Computed values

optB88-vdW run on Ir7Al (Fm-3m, cubic), Va_Ir^{×} center (next to 12 Ir), Al-rich limit, 32-atom supercell (remark: doubtful: it includes the strain energy of another functional's geometry) finished: defect formation energy = 2.07 eV
rVV10 run on CeAl, (110)-oriented film, film thickness ~9 Å finished: net moment = 0.50 μB per atom
HSEsol run on TiWP2 (P-3m1, trigonal), (10-10) slab, 11.0-Å-thick slab finished: density of states within about 0.2 eV of the Fermi level = 0.542 states/eV per atom
DFT (PBEsol) run on La2RuNi3Si4 (P-4m2) finished: elastic constant C33 = 202.3 GPa, elastic constant C44 = 97.46 GPa, Poisson's ratio (Hill average) = 0.261
DFT (PBEsol) run on LiO (Pnma, orthorhombic), (1 1 0) slab, 7.9-Å-thick slab finished: ionization potential = 4.50 eV
DFT-LDA run on AgInTe2 (I-42d, tetragonal) finished: theoretical gap between filled and empty levels = 0.018 eV
PET-OMat-S+D3(BJ) (machine-learned potential) run on ordered SrScAgTe1.5Se1.5 (Amm2, orthorhombic) finished: highest zone-centre vibration of the computed cell = 223.6 cm⁻¹, energy of mixing from SrScAgTe3 and SrScAgSe3 in the Cmcm structure = 15.57 meV/atom
r²SCAN+D3(BJ) run on SnSe5 (C2/m, monoclinic) (remark: doubtful) finished: hole mass (harmonic mean over directions) = 0.485 m_e
HSE12s+SOC run on Y2CI2 (P-3m1, trigonal), 2D sheet, 3-layer slab finished: electron affinity = 4.51 eV
vdW-DF-C09 run on Y2HfO5 (Cmcm, orthorhombic), (0 0 1) slab, 5.4-Å-thick slab finished: theoretical smallest direct gap = 3.046 eV
HSE06 hybrid DFT run on VSn2, (0001) film, about 7 Å thick finished: theoretical band gap = 0.00 eV
r2SCAN meta-GGA run on ordered Ge0.6Si0.4 (Imm2, orthorhombic), Va_Ge^{×} center (site 3 of 6), 30-atom simulation cell finished: mean outward shift of the defect site's first shell of neighbours = -0.207 Å, largest shift of a host atom = 0.292 Å